* ScHfZr2N (P2/m), W substituting for Zr, 1 in 12: mBEEF (remark: doubtful: it includes the strain energy of another functional's geometry) energy of substitution 1.78 eV
* Ca-Ag-Zn-Sn compound Ca$_2$AgZn$_3$Sn$_4$ (C222), tin-site germanium (site 2 of 3), 1 out of 12: SevenNet-l3i5 (machine-learned potential) energy of substitution 0.00 eV
* HfPdSn (P63mc), Mo substituting for Hf, 1 in 12: HSE06 hybrid DFT energy of substitution 3.01 eV
* InGa$_5$P$_4$As$_2$ (C222), arsenic-site selenium, 1 out of 4: DFT (PBEsol) (remark: doubtful) energy of substitution 0.39 eV
* Mo2V2S5Te3 (P3m1), Bi substituting for Te (site 1 of 3), 1 in 9: HSE06 hybrid DFT (remark: doubtful: it includes the strain energy of another functional's geometry) energy of substitution 1.16 eV
* CdGe2O5 (P-1), Cu substituting for Cd, 1 in 4: r2SCAN meta-GGA energy of substitution 1.92 eV
* niobium tetratelluride (NbTe$_4$) (C2/c), niobium-site bismuth, 1 out of 6: HSE06 hybrid DFT (remark: doubtful: it includes the strain energy of another functional's geometry) energy of substitution 2.71 eV
* rubidium vanadium fluoride (Rb$_2$VF$_4$) (I4/mmm), rubidium-site cesium, 1 out of 8: TM (remark: doubtful: it includes the strain energy of another functional's geometry) energy of substitution -2.81 eV
* gold thallium sulfide (AuTlS$_2$) (P4/mbm), gold-site nickel, 1 out of 8: r2SCAN meta-GGA energy of substitution -0.28 eV
* lutetium tantalum oxide (Lu$_3$TaO$_7$) (C222$_1$), lutetium-site lanthanum (7-fold site), 1 out of 12: PET-OMat-S+D3(BJ) (machine-learned potential) energy of substitution 0.72 eV
* NbRu2RhAl2 (P4mm), Co substituting for Ru (14-fold site), 1 in 8: DFT (PBEsol) energy of substitution 0.47 eV
* Hf-Ru-Rh compound Hf$_4$RuRh$_3$ (I4/mmm), hafnium-site niobium, 1 out of 16: DFT (PBEsol) energy of substitution 1.35 eV
* A15 Ta$_3$Au, tantalum-site copper, 1 out of 24: DFT (PBEsol) energy of substitution 0.54 eV
* Ti3AlC2 (P63/mmc), P substituting for C, 1 in 16: r²SCAN+SOC energy of substitution 1.24 eV
* Cu2Cr3TaS8 (P2/m), Co substituting for Cu, 1 in 4: r²SCAN+rVV10 (remark: not the ground state) energy of substitution -0.11 eV
* TaAt4 (C2/m), Te substituting for At (site 3 of 3), 1 in 24: TM (remark: doubtful: it includes the strain energy of another functional's geometry) energy of substitution 0.89 eV